Calculated properties

GGA-PBEsol gives a neutral Ti vacancy in cadmium titanium oxide (Pmc2$_1$) (40-atom cell) a net magnetic moment of the simulation cell (spin only) of 4 μB and a largest atomic spin magnetic moment of 0.615 μB.

HSE predicts that neutral interstitial H in Zn$_3$HgCd$_2$Se$_6$ (P3m1) (36-atom cell) (remark: doubtful) has a net magnetic moment of the simulation cell (spin only) of 0.500 μB and a largest atomic spin magnetic moment of 0.092 μB.

r²SCAN gives a neutral H interstitial in post-perovskite NaZnF3 (Cmcm) (30-atom cell) (remark: doubtful) a net magnetic moment of the simulation cell (spin only) of 0.259 μB and a largest atomic spin magnetic moment of 0.059 μB.

GGA-PBEsol predicts that a neutral Na vacancy (site 1 of 2) in Na2CdSnO4 (P2/m) (32-atom cell) has a net magnetic moment of the simulation cell (spin only) of 1 μB and a largest atomic spin magnetic moment of 0.109 μB.

r2SCAN+rVV10 predicts that a Bi-for-Te substitution (4-fold site) in NiCa$_2$Te$_4$O$_{10}$Cl$_2$ (P$\bar{1}$) (1 in 8) has a net magnetic moment of the simulation cell (spin only) of 3 μB and a largest atomic spin magnetic moment of 1.621 μB.

WC gives a Na-for-Ga substitution in delafossite copper(I) gallium oxide (R$\bar{3}$m) (25% Na) a net magnetic moment of the simulation cell (spin only) of 2 μB and a largest atomic spin magnetic moment of 0.300 μB.

vdW-DF-cx gives Zr substituting for Sc (site 1 of 2) in MgSc2GeO6 (R3) (1 in 14) (remark: doubtful: the moment doesn't fit the electron count, so bands are partly filled on this k-mesh) a net magnetic moment of the simulation cell (spin only) of 0.766 μB and a largest atomic spin magnetic moment of 0.374 μB.

HLE16 gives a Nb-for-Hf substitution in SnHfSrRaO$_6$ (F$\bar{4}$3m) (1 in 4) a net magnetic moment of the simulation cell (spin only) of 1.001 μB and a largest atomic spin magnetic moment of 0.881 μB.